## 4H-silicon carbide, Ir_C center, 4H polytype, quasi-cubic (k) C site, charge +1, no free-carrier scattering, averaged over directions
HSE06 (partly with r²SCAN force constants) + T-matrix and Boltzmann transport results
remark: the same calculation in r2SCAN missed its lab check on dopants that give free carriers; the defect's scattering is probably a little low; from a small supercell, whose images affect the defect strongly
phonon thermal conductivity at room temperature and a defect density of 1 × 10¹⁷ cm⁻³: 466 W m⁻¹ K⁻¹
lattice thermal conductivity at room temperature for a defect concentration of 1 × 10¹⁸ cm⁻³: 436 W m⁻¹ K⁻¹
κ_L at room temperature with 1 × 10¹⁹ defects/cm³: 333 W m⁻¹ K⁻¹
lattice thermal conductivity at room temperature for a defect concentration of 1 × 10²⁰ cm⁻³: 138 W m⁻¹ K⁻¹

## diamond (carbon), vanadium substitutional, charge -1, 2 unpaired electrons, no free-carrier scattering
HSE06 (partly with r²SCAN force constants) + T-matrix and Boltzmann transport results
remark: the same calculation in r2SCAN missed its lab check on dopants that give free carriers; leaves out scattering by the defect's spin or reorientation; rough, as it's largely extrapolated to long waves; from a small supercell, whose images affect the defect strongly
lattice part of the thermal conductivity at room temperature with 1 × 10²¹ defects per cm³: 184 W m⁻¹ K⁻¹

## indium gallium zinc oxide in R3m, rhombohedral, ordered model
r²SCAN + Boltzmann transport (3- and 4-phonon and isotope scattering) results
remark: not checked against measurements; the real, disordered material conducts heat much less well
phonon thermal conductivity normal to the c-axis at room temperature: 27.3 W m⁻¹ K⁻¹
c-axis lattice thermal conductivity κ_L at room temperature: 19.6 W m⁻¹ K⁻¹

## aluminum nitride, O_N center, charge -1, O relaxed off the site, no free-carrier scattering, 1e20 defects/cm³, averaged over directions
PBEsol (partly with r²SCAN force constants) + T-matrix and Boltzmann transport results
remark: the same calculation in r2SCAN missed its lab check on dopants that give free carriers
κ_lat at room temperature with the defects modeled as pure mass disorder: 312 W m⁻¹ K⁻¹